1. InB₇P₆As₂ [P3m1]: rMS-RPBEl near-Fermi-level density of states (DOS, window half-width ≈ 0.4 eV) 0.107 states/eV per atom
2. intermetallic Nb₈CuNi₃Ga₁₂ [R3̄m], with the lattice vectors of Nb₈CuNi₃Al₁₂: GGA-PBEsol near-Fermi-level density of states (DOS, window half-width ≈ 0.4 eV) 0.490 states/eV per atom
3. intermetallic Ti₃WAlCo [Amm2]: GGA-PBEsol near-Fermi-level density of states (DOS, window half-width ≈ 0.4 eV) 0.828 states/eV per atom, spin polarization near the Fermi level 3.85 %, maximum atom-resolved spin moment 0.630 Bohr magnetons
4. CuAg3V4O12 [Immm], -3% biaxial strain in the (001) plane: GGA-PBEsol (remark: doubtful: the average over energy may be far from the value at the Fermi level itself, and can even change the other way) near-Fermi-level density of states (DOS, window half-width ≈ 0.4 eV) 0.346 states/eV per atom
5. hafnium bismuth antimonide (Hf₃Bi₂Sb) [Cmcm]: r2SCAN+SOC near-Fermi-level density of states (DOS, window half-width ≈ 0.4 eV) 0.475 states/eV per atom
6. strontium molybdenum iron phosphide (SrMoFeP₂) [I4̄m2], uud state: LDA near-Fermi-level density of states (DOS, window half-width ≈ 0.4 eV) 0.800 states/eV per atom, spin polarization near the Fermi level -7.40 %, maximum atom-resolved spin moment 1.325 Bohr magnetons
7. intermetallic Sc₂RuAu [Pm3̄m]: TASK near-Fermi-level density of states (DOS, window half-width ≈ 0.4 eV) 0.466 states/eV per atom
8. WN [P63mc], +1.6% biaxial strain in the (0001) plane, other dimensions held: LDA near-Fermi-level density of states (DOS, window half-width ≈ 0.4 eV) 0.379 states/eV per atom
9. Mg3WCu12 [P4/mmm]: r²SCAN near-Fermi-level density of states (DOS, window half-width ≈ 0.4 eV) 0.496 states/eV per atom
10. hafnium titanium vanadium oxide (Hf₂TiVO₈) [Imm2]: GGA-PBEsol (remark: doubtful) near-Fermi-level density of states (DOS, window half-width ≈ 0.4 eV) 0.294 states/eV per atom
11. intermetallic Mg₂Pd₅Ag₃Au₂ [Cm], under 2.5 GPa: WC near-Fermi-level density of states (DOS, window half-width ≈ 0.4 eV) 0.355 states/eV per atom
12. Cd₇S₅SeTe [R3m], under 4.5 GPa: GGA-PBEsol near-Fermi-level density of states (DOS, window half-width ≈ 0.4 eV) 0.131 states/eV per atom